Formula, Case, Method, Remark, "Infrared intensity I_⊥ (per cell, field perpendicular to the surface plane) [km/mol]"
α-cristobalite SiO2(101) slab bearing 4.9 single silanols (≡Si-OH) per square nanometer of surface, "band of the rock of CH3 bonded to Al (mixed with the motion of the slab's own bonds; 2 modes per cell) at the reacting site after the step O-SiMe3* + AlMe2(OiPr) → O-AlMe(OiPr)* + SiMe4 (earlier: SiMe3(NMe2) binds at O-H and loses NMe2 as HNMe2), slab model with a cell area of 1.6 nm²", DFT (PBEsol), "not checked against measurements; the product may have lower forms; less sure, as it couples to atoms that were held", 30